Simulation summary

[GGA-PBEsol] YInN₂ [P3̄m1], on the lattice of YScN2: frequency of the lowest Γ-point optical mode (negative values denote imaginary frequencies) = 69.75 cm-1
[PET-MAD-S 1.6 (machine-learned potential)] TaTiCN [P4/mmm]: frequency of the lowest Γ-point optical mode (negative values denote imaginary frequencies) = 136.5 cm-1
[GGA-PBE] Mg4SeTe3 [P3m1], +1% biaxial strain in the (0001) plane, other dimensions held: frequency of the lowest Γ-point optical mode (negative values denote imaginary frequencies) = 32.33 cm-1, direction-averaged optical dielectric constant = 5.335, directionally averaged long-wavelength refractive index = 2.310
[SevenNet-l3i5 (machine-learned potential)] AgCuHgI₄ [P222], +2.4% biaxial strain in the (100) plane: frequency of the lowest Γ-point optical mode (negative values denote imaginary frequencies) = 27.45 cm-1
[r²SCAN] CdF₂, 2D form, +1.6% uniaxial strain along a shortest lattice vector: frequency of the lowest Γ-point optical mode (negative values denote imaginary frequencies) = 253.5 cm-1
[PET-OMat-S (machine-learned potential)] LiRhAl₂ [Fm3̄m], +1% biaxial strain in the (001) plane: frequency of the lowest Γ-point optical mode (negative values denote imaginary frequencies) = 194.6 cm-1
[LDA] Zn2SeTe [P3m1], +1.5% biaxial strain in the (11-20) plane, other dimensions held: frequency of the lowest Γ-point optical mode (negative values denote imaginary frequencies) = 46.06 cm-1
[GGA-PBE] Co3RhAl4 [Im-3m]: frequency of the lowest Γ-point optical mode (negative values denote imaginary frequencies) = 170.0 cm-1
[SevenNet-0 (machine-learned potential)] HgZnSSe [Pmm2]: frequency of the lowest Γ-point optical mode (negative values denote imaginary frequencies) = 37.26 cm-1
[Stillinger-Weber (force field)] Hg₂Zn₅S₆Se [R3m]: frequency of the lowest Γ-point optical mode (negative values denote imaginary frequencies) = 26.33 cm-1
[PET-OMAD-S+D3(BJ) (machine-learned potential)] AgInPCl [P3m1], +1.5% biaxial strain in the (10-10) plane: frequency of the lowest Γ-point optical mode (negative values denote imaginary frequencies) = 31.17 cm-1
[MACE-MPA-0 (machine-learned potential)] In₂CTe [R3m]: frequency of the lowest Γ-point optical mode (negative values denote imaginary frequencies) = 47.01 cm-1